Calculated properties

Task: estimate the r2SCAN+rVV10 result for the reaction Si-C + HCl → Si-Cl + H-C of one molecule with one Si-C bond in hydrogen-free a-SiOC containing 9 at.% carbon (Si₄₂C₁₀O₆₄ cell) (at one 1.88 Å bond picked for a low product, with the attacked Si bonded to 3 O and 1 C, and the leaving C to 4 Si at angles of 108°, 110° and 128° to the bond, in the product) (remark: the glass is a bond-switching model).
Answer: Bader charge of the attacked Si 3.20 e, Bader charge of the leaving C -2.16 e, Bader charge of the molecule's Cl -0.75 e and Bader charge of the transferred H 0.11 e